r²SCAN+rVV10 gives AlMg3Sr2 (space group P6_3/mmc, hexagonal) a bulk modulus B of 32 GPa. r²SCAN+rVV10 gives AlZnON (space group Pmc2_1, orthorhombic) a bulk modulus B of 175 GPa. r²SCAN+rVV10 gives BaAg2S2 (space group P-3m1) a bulk modulus B of 59 GPa. r2SCAN gives Th2CeB6C3 (space group R-3m, rhombohedral) a bulk modulus B of 168 GPa. r²SCAN+rVV10 predicts that CdBa2Cl6 (space group P2_1/c, monoclinic) has a bulk modulus B of 28 GPa. r2SCAN gives AlPt2Mg4Si (space group P-6m2, hexagonal) a bulk modulus B of 103 GPa. r2SCAN predicts that Ta4NaO8 (space group Cm, monoclinic) has a bulk modulus B of 182 GPa. r2SCAN predicts that AlFe8Ta2Ti (space group P3m1, trigonal) has a bulk modulus B of 162 GPa. PBEsol predicts that GaAu (space group Pnma, orthorhombic) has a bulk modulus B of 107 GPa. LDA predicts that AlCdAsSe (space group R3m, rhombohedral) has a bulk modulus B of 66 GPa. r2SCAN gives calcium metaborate (space group P2_1/c, monoclinic) a bulk modulus B of 169 GPa. r2SCAN gives TiSrGeO5 (space group P2_1/c, monoclinic) a bulk modulus B of 115 GPa. r2SCAN predicts that La2O2Te (space group I4/mmm) has a bulk modulus B of 72 GPa. r2SCAN predicts that barium aluminosilicate (space group C2/c, monoclinic) has a bulk modulus B of 91 GPa. r²SCAN+rVV10 gives C6H10O2N2·H2O (space group P-1) a bulk modulus B of 14 GPa. r²SCAN+rVV10 predicts that Sn2CaF6 (space group P2_1/c, monoclinic) has a bulk modulus B of 30 GPa. r2SCAN predicts that TlZr3C2 (space group P6_3/mmc, hexagonal) has a bulk modulus B of 145 GPa. r2SCAN gives AlB2-type MgB2 (space group P6/mmm) a bulk modulus B of 153 GPa. In the lab, it shows a bulk modulus of 151 GPa. r2SCAN gives Ba16Zr3Ti12MoO48 (space group Cm) a bulk modulus B of 134 GPa. r²SCAN+rVV10 gives Cs3Ag2F6 (space group I4/mmm) a bulk modulus B of 45 GPa. r²SCAN+rVV10 gives neptunyl fluoride (space group R-3m, rhombohedral) a bulk modulus B of 44 GPa. r2SCAN predicts that anti-ThCr2Si2-type BiEr2O2 (space group I4/mmm, tetragonal) has a bulk modulus B of 81 GPa. r²SCAN+rVV10 gives Ga3Cu2Y (space group P6/mmm, hexagonal) a bulk modulus B of 109 GPa. r²SCAN+rVV10 gives K3Rb3Se2S4 (space group P-62m, hexagonal) a bulk modulus B of 20 GPa. r2SCAN predicts that TaTi4N4 (space group I4/m, tetragonal) has a bulk modulus B of 270 GPa. r2SCAN gives NiSbSe (space group P213) a bulk modulus B of 95 GPa. r²SCAN+rVV10 predicts that Al3GaO6 (space group R-3, rhombohedral) has a bulk modulus B of 254 GPa. r²SCAN+rVV10 gives scandium(III) selenide (space group Fddd, orthorhombic) a bulk modulus B of 54 GPa. r²SCAN+rVV10 gives In2BaTe2S2 (space group Cccm, orthorhombic) a bulk modulus B of 29 GPa. r²SCAN+rVV10 gives GaGd3O6 (space group Cmc2_1, orthorhombic) a bulk modulus B of 149 GPa. r2SCAN predicts that Cs3Eu4CdMo8O32 (space group P1) has a bulk modulus B of 38 GPa. r²SCAN+rVV10 predicts that Zr4SrBa3O12 (space group I4/mmm, tetragonal) has a bulk modulus B of 162 GPa.